First-principles data

| Crystal | Symmetry | System | Functional | Volume [Å³/atom] |
|---|---|---|---|---|
| W3Ti | Fm-3m | - | HISS | 15.6 |
| Co4Ti3Fe | Im-3m | - | vdW-DF-cx | 12.1 |
| Ca2ZnO2Br2 | C2/m | - | OFR2 | 18.9 |
| Ge4S2SeTe | I-4m2 | at 1.5 GPa | r²SCAN+rVV10 | 21.4 |